DFT results

| Compound | Space group | Theory | Formation energy [eV per atom] |
|---|---|---|---|
| IrTe2 | P-3m1, no. 164 | r2SCAN+D4 | -0.3 |
| Gd3Pt | Pnma, no. 62 | r²SCAN | -0.7 |
| Bi4Ta2O11 | P-1 | r2SCAN+rVV10 | -2.2 |
| ScFe10Si2 | Immm, no. 71 | r²SCAN | -0.2 |
| Ag2CdGeS4 | Pna21, no. 33 | r²SCAN | -0.4 |
| Ti3Co4Ga | R-3m, no. 166 | r²SCAN | -0.5 |
| ScSnH | Pnma, no. 62 | r²SCAN | -0.5 |
| ordered Mg0.5Cd0.5O | Pna21, no. 33 | r²SCAN | -2.0 |